{"compound": "4H-SiC(0001) with one H on each top Si atom", "system": "recoil ejection of C from the surface, kick along the outward normal to the C atom, which has 4 C-Si bonds to the surface and lies 2.10 Å below the highest atom, 0.98 nm² cell at 0 K, one trajectory after a recoil of 19.71 eV", "method": "r2SCAN molecular dynamics", "normal translational energy En of C at time 3.08 fs [eV]": 17.67, "normal translational energy En of C at time 6.42 fs [eV]": 14.51, "normal translational energy En of C at time 9.5 fs [eV]": 11.32, "normal translational energy En of C at time 13.89 fs [eV]": 7.44, "normal translational energy En of C at time 18.87 fs [eV]": 5.03, "normal translational energy En of C at time 25.56 fs [eV]": 2.90}